Within r2SCAN+U+rVV10 shifted to the HSE06 gap, VBr2·2H2O (C2/m) is found to have a refractive index n along [010] at λ = 589 nm of 1.71, a refractive index for 589 nm light polarised at an angle of 37° to the a-axis of 1.77 and a refractive index (589 nm, 45° from c) of 1.84.
Within hybrid DFT (HSE06), La6SbAs2P3 (C2/m) is found to have a calculated band gap in the presence of spin-orbit coupling of 0.00 eV.
Within DFT (r2SCAN), Ba2SrTeO6 (R-3) is found to have an effective mass of electrons of 0.50 m0.
Within r2SCAN+U shifted to the HSE06 gap, clinopyroxene LiGe2VO6 is found to have a direct optical absorption onset E_onset at 1 μm⁻¹ of 3.43 eV, a calculated E_onset − E_g of 0.11 eV, a direct optical absorption onset E_onset at 10 μm⁻¹ of 5.44 eV, an α_dir(589 nm) of 0.00 per μm and a theoretical maximum power conversion efficiency of a 0.5 μm thick solar cell from direct absorption of 0.7 %.
Within DFT (r2SCAN), Fr2RbAmF6 (R-3m) is found to have a distance to the convex hull of 15 meV per atom, a crystallographic density D_x of 6.06 g cm⁻³ and a formation enthalpy with spin-orbit coupling of -3.328 eV atom⁻¹.
PuNiGa (P-62m) was studied in DFT (r2SCAN), where its plasma energy equals 1.29 eV, its RMS Fermi velocity equals 1.15 ×10⁵ m/s, its electrical resistivity times electron MFP equals 44.7 ×10⁻¹⁶ Ω m², its minimum plasma energy ħω_p equals 0.92 eV, its plasma frequency along the direction where it is highest equals 1.82 eV and its ρ × λ (best axis) equals 25.6 ×10⁻¹⁶ Ω m².
Within r2SCAN+U, LaUTiO6 (P-31c) is found to have an energy separation to the next valence band of the same spin of 0.00 eV and an absolute energy difference between the majority- and minority-spin VBMs of 1.20 eV.
Within hybrid DFT (HSE06), NiTcBr6 (P-31m) is found to have a maximum absolute site-projected moment within Tc spheres of 2.26 Bohr magnetons and a maximum absolute site-projected moment within Ni spheres of 1.59 Bohr magnetons.